{"compound": "alpha-molybdenum digermanide", "system": "r²SCAN meta-GGA geometry, axes labelled c, a, b from longest to shortest", "method": "LAK + Boltzmann transport with a constant mean free path", "remark": "the same calculation in r2SCAN missed its lab check; a component's sign depends on the scattering that is assumed", "low-field ordinary Hall constant at 295 K for a field applied along the a direction (positive if hole-like) [×10⁻¹⁰ m³/C]": 55.7, "ordinary R_H (B ∥ b, B → 0, 295 K) [×10⁻¹⁰ m³/C]": -58.8, "initial slope dρ_H/dB of the ordinary Hall resistivity at 295 K for B ∥ c (negative if electron-like) [×10⁻¹⁰ m³/C]": -28.7, "ordinary Hall coefficient R_0 in the weak-field limit at 295 K, averaged over directions (negative for electron-like carriers) [×10⁻¹⁰ m³/C]": -10.6}
{"compound": "LaPdHg", "space_group": "P-62m, hexagonal", "system": "r2SCAN-optimized geometry", "method": "PBEsol + Boltzmann transport with a constant relaxation time", "remark": "the same calculation in r2SCAN missed its lab check on Hall coefficients for a constant mean free path", "low-field ordinary Hall constant at 295 K for a field applied along the a direction (positive if hole-like) [×10⁻¹⁰ m³/C]": -2.70, "initial slope dρ_H/dB of the ordinary Hall resistivity at 295 K for B ∥ c (negative if electron-like) [×10⁻¹⁰ m³/C]": -0.889, "ordinary Hall coefficient R_0 in the weak-field limit at 295 K, averaged over directions (negative for electron-like carriers) [×10⁻¹⁰ m³/C]": -2.10}
{"compound": "Heusler Ni2HfAl", "space_group": "Fm-3m", "system": "r2SCAN structure", "method": "r2SCAN + SOC + Boltzmann transport with a constant relaxation time", "remark": "the same calculation in r2SCAN missed its lab check on Hall coefficients for a constant mean free path; the mean Hall coefficient's sign depends on the scattering that is assumed", "ordinary R_H at 295 K (low-field limit, negative if electron-like) [×10⁻¹⁰ m³/C]": -0.098}
{"compound": "LuCu2", "space_group": "Imma, orthorhombic", "system": "r2SCAN-optimized geometry with lattice parameters a < b < c", "method": "r2SCAN + Boltzmann transport with a constant mean free path", "remark": "this method missed its lab check; the bands' parts of the mean Hall coefficient nearly cancel, so unequal scattering could change even its sign", "low-field ordinary Hall constant at 295 K for a field applied along the a direction (positive if hole-like) [×10⁻¹⁰ m³/C]": -0.825, "ordinary R_H (B ∥ b, B → 0, 295 K) [×10⁻¹⁰ m³/C]": 0.870, "initial slope dρ_H/dB of the ordinary Hall resistivity at 295 K for B ∥ c (negative if electron-like) [×10⁻¹⁰ m³/C]": 1.39, "ordinary Hall coefficient R_0 in the weak-field limit at 295 K, averaged over directions (negative for electron-like carriers) [×10⁻¹⁰ m³/C]": 0.479}
{"compound": "La2Ru3Ge5", "space_group": "Ibam, orthorhombic", "system": "structure optimized with r2SCAN, axes chosen so that b > a > c", "method": "HSE06 + Boltzmann transport with a constant relaxation time", "remark": "the same calculation in r2SCAN missed its lab check on Hall coefficients for a constant mean free path; so anisotropic that a polycrystal's value can lie far from the mean", "low-field ordinary Hall constant at 295 K for a field applied along the a direction (positive if hole-like) [×10⁻¹⁰ m³/C]": 16.0, "ordinary R_H (B ∥ b, B → 0, 295 K) [×10⁻¹⁰ m³/C]": 42.0, "initial slope dρ_H/dB of the ordinary Hall resistivity at 295 K for B ∥ c (negative if electron-like) [×10⁻¹⁰ m³/C]": -5.96, "ordinary Hall coefficient R_0 in the weak-field limit at 295 K, averaged over directions (negative for electron-like carriers) [×10⁻¹⁰ m³/C]": 17.4}
{"compound": "HfGa2", "space_group": "I41/amd", "system": "r2SCAN structure", "method": "r2SCAN + Boltzmann transport with a constant relaxation time", "remark": "this method missed its lab check on Hall coefficients for a constant mean free path; a component's sign depends on the scattering that is assumed", "low-field ordinary Hall constant at 295 K for a field applied along the a direction (positive if hole-like) [×10⁻¹⁰ m³/C]": 1.52, "initial slope dρ_H/dB of the ordinary Hall resistivity at 295 K for B ∥ c (negative if electron-like) [×10⁻¹⁰ m³/C]": -0.095, "ordinary Hall coefficient R_0 in the weak-field limit at 295 K, averaged over directions (negative for electron-like carriers) [×10⁻¹⁰ m³/C]": 0.981}
{"compound": "Mo3Ni2N", "space_group": "P4132", "system": "r2SCAN structure", "method": "LAK + Boltzmann transport with a constant relaxation time", "remark": "the same calculation in r2SCAN missed its lab check on Hall coefficients for a constant mean free path; may not be converged", "ordinary R_H at 295 K (low-field limit, negative if electron-like) [×10⁻¹⁰ m³/C]": 2.37}
{"compound": "SrPd2Bi2", "space_group": "P21/m, monoclinic", "system": "r²SCAN meta-GGA geometry, axes labelled c, a, b from longest to shortest", "method": "PBEsol + Boltzmann transport with a constant relaxation time", "remark": "the same calculation in r2SCAN missed its lab check on Hall coefficients for a constant mean free path; without dispersion, so weakly bound layers or chains may lie too far apart; a component's sign depends on the scattering that is assumed; so anisotropic that a polycrystal's value can lie far from the mean", "ordinary Hall coefficient R_0 in the weak-field limit at 295 K, averaged over directions (negative for electron-like carriers) [×10⁻¹⁰ m³/C]": 3.47}